First-principles data

Ce3AlS6 (space group #36) by r²SCAN shifted to the HSE06 gap → refractive index along the a axis at 589 nm 2.32, RI at 589 nm (along b) 2.27, nc(589 nm) 2.32
Mg30ZnVO32 (space group #123) by r²SCAN+U shifted to the HSE06 gap → RI at 589 nm (polarization ⊥ c) 1.73, nc(589 nm) 1.74